{"formula": "Zr2TiCrS8", "sg": "P-3m1", "case": "with the lattice vectors of Zr2TiTaS8", "xc": "rev-vdW-DF2", "net spin moment [μ_B/atom]": 0.2}
{"formula": "Sc3TiO", "sg": "Pm-3m", "xc": "DFT (PBEsol)", "remark": "not the ground state", "net spin moment [μ_B/atom]": 0.4}
{"formula": "ErNiSb", "sg": "F-43m", "case": "on the lattice of ErNiBi", "xc": "DFT (PBEsol)", "net spin moment [μ_B/atom]": 0.9}
{"formula": "Mn4NiGa5", "sg": "P4/mmm", "case": "on the lattice of Mn4NiAl5", "xc": "DFT (PBEsol)", "net spin moment [μ_B/atom]": 0.9}
{"formula": "MnRu2Zn", "sg": "Fm-3m", "xc": "r2SCAN+SOC", "remark": "not the ground state; doubtful", "net spin moment [μ_B/atom]": 0.5}
{"formula": "tetragonal spinel ZnV2O4", "xc": "AM05", "net spin moment [μ_B/atom]": 0.0}
{"formula": "Pt2NiGa", "sg": "P4/mmm", "xc": "WC", "net spin moment [μ_B/atom]": 0.0}
{"formula": "Mn2NbS4", "sg": "C2/m", "xc": "r2SCAN meta-GGA", "remark": "doubtful: it relaxed to a cell whose proportions differ from the given one's by over 8%", "net spin moment [μ_B/atom]": 1.3}
{"formula": "MoFe3Te4", "sg": "P-43m", "xc": "DFT (PBEsol)", "net spin moment [μ_B/atom]": 1.0}
{"formula": "Ag2MnSiSe4", "sg": "I-4", "case": "with the lattice vectors of Na2MnSiSe4", "xc": "r2SCANh", "net spin moment [μ_B/atom]": 0.0}
{"formula": "WMnFeZn", "sg": "F-43m", "xc": "r2SCAN meta-GGA", "net spin moment [μ_B/atom]": 1.3}
{"formula": "Mn6NiBi2", "sg": "P-62m", "case": "biaxially strained by -2% in the (10-10) plane", "xc": "r2SCAN meta-GGA", "net spin moment [μ_B/atom]": 0.0}